DFT results

rev-vdW-DF2 run on rhombohedral Ge6SiC(11-20) (space group R3m), 7.6 Å thick film finished: electron affinity χ = 4.27 eV
DFT-PBEsol run on cubic CdZrF6(001) (space group Fm-3m), 16.9 Å thick film finished: electron affinity χ = 4.17 eV
MS2 run on trigonal GaAlPAs(11-20) (space group P3m1), 3.9 Å thick film finished: electron affinity χ = 3.68 eV
DFT (r2SCAN) run on hexagonal CaCdPH(11-20) (space group P63mc), 4.2 Å thick film finished: electron affinity χ = 2.47 eV
DFT (r2SCAN) run on rhombohedral Pb4CdSTe4(11-20) (space group R-3m), 4.4 Å thick film finished: electron affinity χ = 3.47 eV
r²SCAN+rVV10 run on Ti2Fe3Sb2 (space group R3m), (11-20) surface, 8.3 Å film finished: electron affinity χ = 4.12 eV
TM run on monoclinic Sc5SbSe5(100) (space group C2/m), 5.8 Å thick film finished: electron affinity χ = 3.70 eV
DFT (r2SCAN) run on tetragonal PbCdZn2Se4(100) (space group I-4), 15.3 Å thick film finished: electron affinity χ = 3.59 eV